{"formula": "Al4Sb3As", "sg": "#215", "case": "Pt substituting for Al, an ordered alloy", "xc": "HSE06 hybrid DFT", "FWHM at 300 K of the luminescence from hole capture by a centre of charge -1 [eV]": 0.21}
{"formula": "Al3InP4", "sg": "#215", "case": "Pb substituting for Al, an ordered alloy", "xc": "HSE06 hybrid DFT", "remark": "this method missed its lab check on levels", "FWHM at 300 K of the luminescence from hole capture by a centre of charge 0 [eV]": 0.30}
{"formula": "Zn3MgSe4", "sg": "#215", "case": "Na substituting for Mg, an ordered alloy", "xc": "DD-RSH-CAM", "remark": "not converged with the cell's size; a lower state may be missing; a charge may not be stable; this method missed its lab check on levels", "300 K emission peak width (FWHM) for capture of a CBM electron by the 0 charge state [eV]": 0.38}
{"formula": "cubic strontium titanate", "case": "K in an interstitial position", "xc": "DD-RSH-CAM", "remark": "a lower state may be missing; this method missed its lab check on levels", "FWHM at 300 K of the luminescence from hole capture by a centre of charge 0 [eV]": 0.75}
{"formula": "AlGa3P4", "sg": "#215", "case": "Fe substituting for Al, an ordered alloy", "xc": "DD-RSH-CAM", "remark": "this method missed its lab check on levels", "300 K emission peak width (FWHM) for capture of a CBM electron by the 0 charge state [eV]": 0.21}
{"formula": "ZnMgSe2", "sg": "#115", "case": "Mo substituting for Mg, an ordered alloy", "xc": "HSE06 hybrid DFT", "FWHM at 300 K of the luminescence from hole capture by a centre of charge 0 [eV]": 0.35}
{"formula": "cassiterite (tin dioxide)", "case": "Pt substituting for Sn", "xc": "HSE06 hybrid DFT", "300 K emission peak width (FWHM) for capture of a CBM electron by the +1 charge state [eV]": 0.60}
{"formula": "CdMg3Te4", "sg": "#215", "case": "Si substituting for Mg, an ordered alloy", "xc": "DD-RSH-CAM", "remark": "a charge may not be stable", "300 K emission peak width (FWHM) for capture of a CBM electron by the +2 charge state [eV]": 0.38}